DFT results

Within GGA-PBEsol, ordered In₀.₅Ga₀.₅N in P3m1 (+2.4% uniaxial strain along [0001]) is found to have a ⟨ε⊥⟩ of -0.577 %.
WSeS in P-3m1 (+2.4% uniaxial strain along [1-100]) was studied in PBE+D3(BJ), where its ⟨ε⊥⟩ equals -0.388 %.
ordered Hf₀.₄Zr₀.₆N in R3̄m (+0.5% uniaxial strain along [010]) was studied in GGA-PBE, where its ⟨ε⊥⟩ equals -0.142 %.
Within PBE+D3(BJ), ordered W₀.₇₅Mo₀.₂₅S₀.₅Se₁.₅ in P3m1 (+1.2% uniaxial strain along [11-20]) is found to have a ⟨ε⊥⟩ of -0.207 %.
zirconium(III) nitride (ZrN) in P6₃/mmc (+1% uniaxial strain along [0001]) was studied in r²SCAN, where its ⟨ε⊥⟩ equals -0.178 %.
Within GGA-PBE, magnesium metaniobate (MgNb₂O₆) in P4̄2₁m (+0.75% uniaxial strain along [110]) is found to have a ⟨ε⊥⟩ of -0.117 %.
Within PBE+D3(BJ), CuSe in P4/nmm (+1.6% uniaxial strain along [110]) is found to have a ⟨ε⊥⟩ of -0.507 %.
27R-SiC in R3m (+1.6% uniaxial strain along [11-20]) was studied in GGA-PBEsol, where its ⟨ε⊥⟩ equals -0.247 %.